[HSE06] YAlGeO5 [No. 55], [100], [001] shear strain component = +1.12%: computed band gap = 5.91 eV
[HSE06] AlGaSnBi2 [No. 131]: computed band gap = 0.00 eV
[HSE06] In2Ga3Al2P7 [No. 160], ε = +1.5% along [1-100], all other strain components zero: computed band gap = 1.85 eV
[HSE06] CeAu2Sn2 [No. 139]: computed band gap = 0.00 eV
[r2SCAN] CoNi5Te8 [No. 216]: computed band gap = 0.00 eV
[r2SCAN] Rh4Fe [No. 166], pressurized to 4 GPa: computed band gap = 0.00 eV
[DD-r2SCANH] C7H6ClN3O4S2 [No. 1]: computed band gap = 6.20 eV
[HSE06+D3(BJ)] C3H6N2S [P21/c] (remark: doubtful: the cells may differ in a second way, such as a distortion that only some of them made, so their differences needn't come from the stated change): computed band gap = 4.94 eV